Computed values

compound  system  theory  remark  result
Ga$_{2}$O$_{3}$ with an amorphous structure  reaction Ga-O + H2 → Ga-H + H-O of one molecule with one Ga-O bond, breaking one 1.79 Å bond, chosen for its low saddle-point energy, between an attacked Ga with 4 O ligands and a leaving O linking 2 Ga at an angle of 103°  r2SCAN+rVV10  barely checked against measurements; a learned potential made the glass; other bonds change too; probably about 0.2 eV too low, to judge by coupled cluster on molecules; the search is unsure in glasses with a metal; reducing the cations instead may be far more favourable; includes a lasting rearrangement of the glass  transition state energy E$_{TS}$ (referenced to the free gas and pristine glass) 0.39 eV
hafnia  O recoil, monoclinic (baddeleyite), β = 99° with a < b < c, 3-coordinated by Hf, N = 192, T = 0 K, recoil direction d = [1 -0.98 0.34], 17° from the direction to a bonded neighbour, 0.6 Å miss distance from the Hf atom 2.0 Å ahead, one trajectory, recoil energy 42.8 eV  r2SCAN  not checked against measurements; the pseudopotentials are a few % off in the closest collision  maximum potential energy along the trajectory relative to the perfect crystal 31.69 eV
substitutional F on the O site in amorphous In-Ga-O (In:Ga = 1:1)  -  r2SCAN  a learned potential made the glass; not checked against measurements; a lower hop is often missed; one hop doesn't show how mobile it is  σ$_{site}$ of the lowest single-jump barrier for F migration, charge +1 0.67 eV
amorphous In-Ga-Zn oxide (In:Ga:Zn = 2:3:1)  Ga atom (neighbours O at 1.81, 1.85, 1.85 and 1.94 Å; nearest metal In at 3.05 Å; 2.7 Å from the defect) at interstitial H (charge +1; as a hydroxyl; nearest metals Ga at 2.5 Å, In at 2.6 Å, Ga at 2.7 Å, In at 2.9 Å and Ga at 2.9 Å)  LAK ΔSCF on r2SCAN geometries  not checked against measurements; a learned potential made the glass; without the cell's charged background, about 0.2 eV higher per unit of positive charge  XPS chemical shift ΔE$_{b}$ of the Ga 2p level relative to its mean in the defect-free film 0.10 eV